DFT results

Q: What does r2SCAN+SOC give for the neutral silicon self-interstitial in Zn$_2$CaSrSi$_2$ in #164 (24-atom supercell, referenced to the pure elements)?
A: The formation energy is 2.32 eV.

Task: estimate the rVV10 result for a neutral vacancy on the magnesium sublattice in MgBaSiS$_4$ in #11 (28-atom supercell, referenced to the pure elements) (remark: doubtful: it includes the strain energy of another functional's geometry).
Answer: formation energy 3.81 eV

Task: estimate the HSE06 result for a neutral vacancy on the gallium sublattice in AlGa$_2$InAs$_4$ in #38 (64-atom supercell, referenced to the pure elements) (remark: doubtful: it includes the strain energy of another functional's geometry).
Answer: formation energy 4.25 eV

Task: estimate the r²SCAN result for a neutral vacancy on the palladium sublattice (site 1 of 5) in AgPd$_{12}$Y$_3$ in #123 (32-atom supercell, referenced to the pure elements).
Answer: formation energy 1.67 eV

Task: estimate the LDA result for a neutral vacancy on the gallium sublattice in GaCoFeSi in #216 (32-atom supercell, referenced to the pure elements) (remark: doubtful: it includes the strain energy of another functional's geometry).
Answer: formation energy 0.97 eV

Q: What does r²SCAN give for a neutral vacancy on the oxygen sublattice in Ti$_5$Ge$_3$O in #193 (36-atom supercell, referenced to the pure elements)?
A: The formation energy is 4.95 eV.

Q: What does GGA-PBEsol give for a neutral Co vacancy in Sc4CoPd2Zn in R-3m (32-atom cell, from the pure elements)?
A: The formation energy is 1.07 eV.

Q: What does rVV10 give for a neutral vacancy on the palladium sublattice (10-fold site) in Sn$_7$Pd$_5$ in #107 (Sn-rich environment, 36 atoms per supercell) (remark: doubtful: it includes the strain energy of another functional's geometry)?
A: The formation energy is -0.08 eV.

Task: estimate the SOGGA result for the neutral sodium self-interstitial in TiNa$_2$F$_6$ in #162 (27-atom supercell, referenced to the pure elements) (remark: doubtful: it includes the strain energy of another functional's geometry).
Answer: formation energy -0.67 eV

Task: estimate the r²SCAN result for a neutral vacancy on the gold sublattice (12-fold site) in CuAu$_6$ in #123 (Cu-rich environment, 28 atoms per supercell).
Answer: formation energy 0.52 eV

Q: What does GGA-PBEsol give for a neutral vacancy on the scandium sublattice (next to 7 Ag, 1 Cu and 6 Sc) in CuAg$_5$Sc$_6$ in #71 (24-atom supercell, referenced to the pure elements)?
A: The formation energy is 1.80 eV.

Q: What does GGA-PBEsol give for neutral interstitial oxygen in SnSi$_7$C$_2$Ge$_6$ in #44 (32-atom supercell, referenced to the pure elements)?
A: The formation energy is -3.22 eV.

Q: What does GGA-PBEsol give for the neutral aluminum self-interstitial in AlAg$_2$ in #189 (Al-rich environment, 27 atoms per supercell)?
A: The formation energy is 3.32 eV.

Q: What does PET-OMat-S (machine-learned potential) give for a neutral Al vacancy (site 4 of 4) in ScGaAl4N6 in P3m1 (36-atom cell, from the pure elements)?
A: The formation energy is 8.58 eV.

Task: estimate the MACE-MPA-0+D3(BJ) (machine-learned potential) result for a neutral vacancy on the oxygen sublattice (3-fold site) in PbZr$_3$O$_8$ in #121 (24-atom supercell, referenced to the pure elements).
Answer: formation energy 1.69 eV

Q: What does MACE-MPA-0 (machine-learned potential) give for neutral phosphorus on the arsenic site in Ca$_3$Sr$_3$As$_4$P$_2$ in #189 (36-atom supercell, referenced to the pure elements)?
A: The formation energy is 0.01 eV.

Task: estimate the vdW-DF2 result for neutral lithium on the scandium site in NiScLiSi in #216 (32-atom supercell, referenced to the pure elements) (remark: doubtful).
Answer: formation energy 0.91 eV

Q: What does GGA-PBEsol give for a neutral vacancy on the nitrogen sublattice (site 1 of 2) in Zr$_5$C$_2$N$_3$ in #139 (50-atom supercell, referenced to the pure elements)?
A: The formation energy is 3.41 eV.

Q: What does HSE06 give for a neutral Au vacancy (site 1 of 3) in Ca2Au4AgAl3 in P-4m2 (30-atom cell, from the pure elements) (remark: doubtful: it includes the strain energy of another functional's geometry)?
A: The formation energy is 1.05 eV.

Task: estimate the HSE06 result for a neutral vacancy on the oxygen sublattice (site 3 of 7) in Nb$_3$Bi$_4$LiO$_{14}$ in #15 (44-atom supercell, referenced to the pure elements).
Answer: formation energy 4.32 eV

Q: What does optB88-vdW give for a neutral vacancy on the cesium sublattice (14-fold site) in Bi$_2$CuCs$_5$ in #166 (32-atom supercell, referenced to the pure elements) (remark: doubtful: it includes the strain energy of another functional's geometry)?
A: The formation energy is 1.18 eV.

Q: What does OFR2 give for a neutral vacancy on the carbon sublattice (next to 1 Hf and 5 Ti) in TiHfC$_2$ in #129 (32-atom supercell, referenced to the pure elements) (remark: doubtful: it includes the strain energy of another functional's geometry)?
A: The formation energy is 1.35 eV.

Q: What does MACE-MPA-0 (machine-learned potential) give for a neutral vacancy on the thallium sublattice in PdTl$_2$Br$_4$ in #123 (28-atom supercell, referenced to the pure elements)?
A: The formation energy is 1.60 eV.

Q: What does r2SCAN+SOC give for neutral tantalum on the strontium site (site 1 of 2) in Ti$_2$TaSr$_3$O$_9$ in #164 (45-atom supercell, referenced to the pure elements) (remark: doubtful: it includes the strain energy of another functional's geometry)?
A: The formation energy is 6.74 eV.

Task: estimate the r2SCAN+D3(BJ)-ATM result for neutral scandium on the copper site in GaCuHfSc in #216 (32-atom supercell, referenced to the pure elements) (remark: doubtful: it includes the strain energy of another functional's geometry).
Answer: formation energy 0.65 eV

Q: What does LDA give for the neutral yttrium self-interstitial in AgYS$_2$ in #62 (32-atom supercell, referenced to the pure elements) (remark: doubtful: it includes the strain energy of another functional's geometry)?
A: The formation energy is -1.18 eV.

Q: What does rVV10 give for a neutral vacancy on the sulfur sublattice (site 3 of 6) in Pt$_3$Nb$_2$S$_6$Se$_4$ in #156 (45-atom supercell, referenced to the pure elements)?
A: The formation energy is 1.87 eV.

Task: estimate the LAK result for a neutral As vacancy (site 5 of 5) in Ga3Al3PAs5 in Pm (24-atom cell, from the pure elements) (remark: doubtful: it includes the strain energy of another functional's geometry).
Answer: formation energy 3.63 eV

Q: What does PET-OMat-S (machine-learned potential) give for a neutral vacancy on the nickel sublattice (site 3 of 3) in Al$_4$Ni$_5$Zr in #123 (40-atom supercell, referenced to the pure elements)?
A: The formation energy is 1.28 eV.

Q: What does GGA-PBEsol give for a neutral vacancy on the palladium sublattice (next to 4 Pd, 1 Ti and 9 Zn) in Zn$_3$Pd$_2$Ti in #99 (24-atom supercell, referenced to the pure elements)?
A: The formation energy is 1.77 eV.

Q: What does MACE-MPA-0 (machine-learned potential) give for a neutral vacancy on the lead sublattice in TiPbO$_3$ in #11 (30-atom supercell, referenced to the pure elements)?
A: The formation energy is 2.88 eV.

Q: What does HSE06 give for a neutral Pd vacancy (3-fold site) in Sr3Pd4Sb4 in Immm (33-atom cell, from the pure elements) (remark: doubtful: it includes the strain energy of another functional's geometry)?
A: The formation energy is 1.41 eV.